First-principles data

D022 VPd₃, -1% isotropic strain within the (001) plane by MACE-MPA-0 (machine-learned potential) (remark: without LO-TO splitting) → top optical phonon 195 cm⁻¹
9R-BaSiO₃, [11̄00] axis strained uniaxially by -1.5% by r²SCAN+D4 → volume 11.6 Å³ per atom
MgNi₂Al (P4/mmm, No. 123), [110] axis strained uniaxially by +0.75% by HSE12s → theoretical band gap 0.00 eV
K3RbMgAs2 (R3m) by SevenNet-0 (machine-learned potential) → volume 40.8 Å³ per atom